{"formula": "Ni₇AuSn₈", "sg": "P3̄m1", "xc": "HSE06", "DOS within ~0.4 eV of E_F [states/eV per atom]": 0.364, "Voigt–Reuss–Hill shear modulus [GPa]": 47.19, "Hill Young's modulus E_H [GPa]": 125.3, "elastic stiffness coefficient c11 [GPa]": 164.8, "elastic stiffness coefficient c12 [GPa]": 107.9, "elastic stiffness coefficient c13 [GPa]": 85.80}
{"formula": "ordered Sn₀.₂₅Ge₀.₇₅Se₀.₇₅Te₀.₂₅", "sg": "Pm", "case": "+2.25% shear, axes [010] and [100]", "xc": "HSE06@PBE", "computed lowest direct bandgap [eV]": 1.030}
{"formula": "NiAs-type magnesium selenide", "experiment": "MgSe (zinc blende, F-43m): band gap = 4.05 eV (300 K)", "xc": "B1WC", "computed band gap [eV]": 3.47}
{"formula": "LiHf₂N₃", "sg": "P3̄m1", "xc": "PBEsol", "remark": "without LO-TO splitting", "highest-frequency Γ mode without LO–TO splitting [1/cm]": 641}